Computed values

Task: estimate the r2SCAN+rVV10 result for Be5Se7 (Cm) (no spin).
Answer: density ρ 4.33 g/cm3 and cohesion energy 3.87 eV/atom

Task: estimate the r2SCAN+U, scaled to measurement result for Ca3WO6 (P21/c).
Answer: Mn²⁺ luminescence energy from r2SCAN+U 1.77 eV

Q: What does DFT-r2SCAN give for the (001) surface of WMo (Cmmm)?
A: The surface energy σ is 3.27 J m-2.

Task: estimate the DFT-r2SCAN result for the (001) surface of BiNbO4 (P-1).
Answer: surface energy σ 0.60 J m-2

Q: What does DFT-HSE06 give for WBi$_{2}$O$_{6}$ (Aea2, #41)?
A: The theoretical VBM–CBM gap is 3.32 eV.

Q: What does DFT-r2SCAN give for Sr3LaAl8 (Pmm2) (remark: the magnetic order is undecided)?
A: The net magnetic moment μ is 0.07 μB per atom.

Q: What does DFT-PBEsol give for Ni$_{23}$Fe$_{24}$Zr (Fmmm, #69)?
A: The net magnetic moment μ is 1.53 μB per atom.

Q: What does DFT-r2SCAN give for CsIr4Al2Ge2 (P4/mmm)?
A: The G is 51 GPa and the elastic modulus is 122 GPa.